Formula	Symmetry	System	Theory	Remark	Result
CaZn	R-3m, No. 166	Al_Zn defect, 1 out of 14	r2SCAN	-	density of states within about 0.4 eV of the Fermi energy 0.683 states/eV per atom
Sc3GaO	P63/mmc, No. 194	Al_Ga defect, 1 out of 6	HISS	-	density of states within about 0.4 eV of the Fermi energy 0.632 states/eV per atom
CaYSc2Se4	P2/m	Pb substituting for Ca, 1 in 4	PBEsol	-	density of states within about 0.4 eV of the Fermi energy 0.520 states/eV per atom
Sn5BiSb4	Fmmm, No. 69	As_Sn defect (next to 1 Bi and 5 Sb), 1 out of 15	r2SCAN	-	density of states within about 0.4 eV of the Fermi energy 0.457 states/eV per atom
RuIr	I41/amd, No. 141	Ni_Ir defect, 1 out of 16	PBEsol	-	density of states within about 0.4 eV of the Fermi energy 0.982 states/eV per atom
Zr2RhCo	Cmcm	-	PBEsol	-	density of states within about 0.4 eV of the Fermi energy 0.677 states/eV per atom; G_H 51.67 GPa; E_Hill 140.6 GPa; highest Gamma-point phonon wavenumber of the calculated cell 236.7 cm⁻¹; polycrystalline Poisson's ratio ν (Hill average) 0.360; isotropic aggregate V_P 5.271 km/s
CaMg3	P63/mmc	Hf substituting for Ca, 1 in 12	PBEsol	-	density of states within about 0.4 eV of the Fermi energy 0.628 states/eV per atom
Sc3SnN2	P63/mmc, No. 194	C_N defect, 1 out of 12	LDA	-	density of states within about 0.4 eV of the Fermi energy 0.265 states/eV per atom
TaMoCo5Al	Amm2, No. 38	H_i (q = 0) defect, cell size N_atoms = 32	PBEsol	doubtful: the cells may be in different spin or electronic states, so their differences needn't come from the stated change	density of states within about 0.4 eV of the Fermi energy 0.834 states/eV per atom
A15 Ta3Au	-	Cu_Au defect, 1 out of 8	r2SCAN	-	density of states within about 0.4 eV of the Fermi energy 1.022 states/eV per atom
Sc4PdAu2Ga	R-3m, No. 166	Zn_Ga defect, 1 out of 4	LDA	-	density of states within about 0.4 eV of the Fermi energy 0.786 states/eV per atom
Y6NiIn2	P-62m, No. 189	Y_i (q = 0) defect, cell size N_atoms = 27	HSE06	-	density of states within about 0.4 eV of the Fermi energy 0.868 states/eV per atom
Nb3WCr8	P3m1, No. 156	Zr_Nb defect (next to 12 Cr, 3 Nb and 1 W), 1 out of 9	HSE06	-	density of states within about 0.4 eV of the Fermi energy 0.674 states/eV per atom
Y2Ru2BSi2	C2/m, No. 12	Ga_B defect, 1 out of 4	PBEsol	-	density of states within about 0.4 eV of the Fermi energy 0.469 states/eV per atom
Pd3PtGe2	C2/c, No. 15	-	PBEsol	doubtful: it relaxed to a cell whose proportions differ from the given one's by over 8%	density of states within about 0.4 eV of the Fermi energy 0.200 states/eV per atom; G_H 37.19 GPa; E_Hill 104.3 GPa; polycrystalline Poisson's ratio ν (Hill average) 0.403; isotropic aggregate V_P 4.383 km/s; v_t (polycrystal) 1.770 km/s
Ag5Al	P4/mmm, No. 123	Ag_Al (q = 0) defect, cell size N_atoms = 24	r2SCAN+D3(BJ)-ATM	-	density of states within about 0.4 eV of the Fermi energy 0.282 states/eV per atom